Formula & Case & Method & Remark & Calculated mean E − E$_{VBM}$ of the second-lowest majority-spin Mo d level in the gap [eV] & Calculated bottom of the second-lowest majority-spin Mo d level in the gap (above the valence band edge) [eV] & Calculated top of the second-lowest majority-spin Mo d level in the gap (above the valence band edge) [eV] & Occupation of the second-lowest majority-spin Mo d level in the band gap [%] & Share on Mo of the second-lowest majority-spin Mo d level in the gap [%] \\
\hline
hexagonal ZnO (P63mc) with Mo substituting for 6.25% of the Zn atoms (2.6×10²¹ cm⁻³) & neutral-dopant supercell, cell held at the pristine r2SCAN lattice, mirror-only site symmetry, spin-orbit coupling omitted & HSE06 on r2SCAN geometries & not checked against measurements; another form is close in energy, and other methods may prefer it & 2.42 & 2.03 & 2.75 & 100 & 66 \\